First-principles data

r2SCAN+rVV10 run on FrBaPS4 (Pnma, #62) finished: n(Ba 5p) per atom summed over filled states = 6.0, mean energy of the filled barium 5p states measured from the valence band edge = -12.01 eV, n(P 3p) per atom summed over filled states = 2.8, n(S 3p) per atom summed over filled states = 4.9, mean energy of the filled sulfur 3p states measured from the valence band edge = -1.98 eV